Task: estimate the LAK on r²SCAN geometries result for a Zn atom (neighbours O at 1.92, 2.07, 2.12 and 2.18 Å; H at 1.97 Å; nearest metal Ga at 3.19 Å; 1.97 Å from the defect) at interstitial H (charge 0; as H on metal; nearest metals Zn at 2.0 Å, Ga at 2.5 Å, Zn at 2.6 Å, Ga at 2.8 Å and Ga at 3.2 Å) in amorphous InGaZnO4 (remark: a learned potential made the glass; the structure isn't a minimum in HSE06; the isotropic part lacks core polarization; this form is never the stable one in HSE06).
Answer: isotropic ⁶⁷Zn hyperfine coupling -9.6 MHz, principal ⁶⁷Zn hyperfine value (smallest in size) -2.8 MHz, principal ⁶⁷Zn hyperfine value (middle in size) -12.1 MHz and principal ⁶⁷Zn hyperfine value (largest in size) -14.1 MHz